Cs3PmNb2O8 [P-3m1] / r²SCAN / CBM effective mass: 0.95 mₑ
monoclinic Li₄CrOsO₆ [C2, No. 5] / r²SCAN+U / formation enthalpy: -2.06 eV/atom
trigonal NbVCTe₂ [P3m1, No. 156] / r²SCAN+rVV10 (remark: metallic, and in good metals electrons carry most of the heat) / bulk-to-shear modulus ratio: 1.49 / P-wave velocity VP: 3.99 km s⁻¹ / shear sound velocity: 2.38 km s⁻¹ / mean sound velocity vm: 2.63 km s⁻¹ / ΘD: 296 K / minimum lattice thermal conductivity κ_min: 0.69 W/(m·K)
TiCoAl [Pnma] / r²SCAN / ε′(633 nm): -2.2 / ε″(633 nm): 29